First-principles data

## orthorhombic ordered Zr0.6Ti0.4N [#71], (010) facet, slab thickness = 6.7 Å
PBEsol results
work function Φ: 2.47 eV

## Hf3Cu [P4/mmm], (110) surface, 11.0 Å film
MS-PBEl results
work function Φ: 3.83 eV

## orthorhombic La5NiTe2 [#55], (100) facet, slab thickness = 12.1 Å
PBEsol results
work function Φ: 2.80 eV

## MgZrCo2 [Fm-3m], (110) surface, 8.6 Å film
PBEsol results
work function Φ: 4.14 eV

## MgZrSb, (100)-cut slab, ~11 Å thick, indexed on the ordered crystal's axes
HSEsol results
work function Φ: 4.05 eV

## LaRhCuZn [R3m], (11-20) surface, 6.4 Å film
HSE06 results
work function Φ: 3.44 eV

## orthorhombic NbW3Mo8 [#65], (010) facet, slab thickness = 14.1 Å
r2SCAN+SOC results
work function Φ: 4.06 eV

## La8PtAu2, (110)-cut slab, ~10 Å thick, indexed on the ordered crystal's axes
HISS results
work function Φ: 2.78 eV

## Ni3CuSn3 [Cm], (010) surface, 8.1 Å film
r2SCAN+rVV10 results
work function Φ: 4.58 eV

## tetragonal Nb4W5 [#139], (100) facet, slab thickness = 14.4 Å
HSE06 results
work function Φ: 3.86 eV

## rhombohedral SrNiCu2 [#166], (11-20) facet, slab thickness = 4.1 Å
PBEsol results
work function Φ: 3.87 eV

## tetragonal VMo8 [#139], (100) facet, slab thickness = 9.3 Å
PBEsol results
work function Φ: 4.16 eV

## tetragonal CaFeCoC2 [#119], (100) facet, slab thickness = 10.2 Å
HSE06 results
work function Φ: 4.12 eV

## monoclinic Mg13Mn [#12], (110) facet, slab thickness = 14.2 Å
HSE06 results
remark: not the ground state
work function Φ: 3.72 eV

## Ti4AuZnC2 [P-6m2], (11-20) surface, 4.5 Å film
PBEsol results
work function Φ: 3.61 eV

## orthorhombic CaPdNiAl5 [#44], (010) facet, slab thickness = 10.9 Å
r2SCAN results
work function Φ: 4.09 eV

## HfAgCuIn, (110) film, about 14 Å thick, with Au for the outermost Ag
LDA results
work function Φ: 4.76 eV

## tetragonal Ru2CoAl2 [#139], (001) facet, slab thickness = 21.1 Å
PBEsol results
work function Φ: 3.30 eV

## hexagonal Ti3In3Al2 [#189], (10-10) facet, slab thickness = 6.4 Å
PBEsol results
work function Φ: 3.86 eV

## rhombohedral Pt3Cu [#166], (11-20) facet, slab thickness = 5.4 Å
PBEsol results
work function Φ: 5.33 eV

## Ta5Mo4Pt [P4/mmm], (101) surface, 9.5 Å film
r2SCAN results
work function Φ: 3.64 eV

## monoclinic SrY2Ni4Ga2 [#12], (001) facet, slab thickness = 7.8 Å
r2SCAN results
work function Φ: 3.09 eV

## palladium monotelluride (PdTe), (11-20)-cut slab, approximately 10 Å thick
r2SCAN+rVV10 results
work function Φ: 4.74 eV

## tetragonal Ag8As [#139], (100) facet, slab thickness = 4.3 Å
r2SCAN+SOC results
work function Φ: 3.96 eV

## monoclinic Mo2Rh2Pt5 [#12], (100) facet, slab thickness = 8.2 Å
r2SCAN results
work function Φ: 4.98 eV

## Sr3RhIn3Sn2 [P-62m], (10-10) surface, 6.7 Å film
r2SCAN+SOC results
work function Φ: 3.39 eV

## RhZn, (110)-cut slab, approximately 10 Å thick
r2SCAN results
work function Φ: 4.88 eV

## cubic WCr3 [#225], (110) facet, slab thickness = 6.2 Å
r2SCAN results
remark: doubtful
work function Φ: 4.85 eV

## FeNi3P2 [C2/c], (110) surface, 13.5 Å film
BEEF-vdW results
work function Φ: 5.00 eV

## cubic Mg2ScPd [#216], (110) facet, slab thickness = 7.1 Å
HSE06 results
work function Φ: 3.74 eV

## rhombohedral Mn3Ga4 [#166], (10-11) facet, slab thickness = 3.5 Å
HSE06 results
work function Φ: 4.04 eV

## GaGe2Bi, (110)-cut slab, approximately 8 Å thick
WC results
work function Φ: 4.28 eV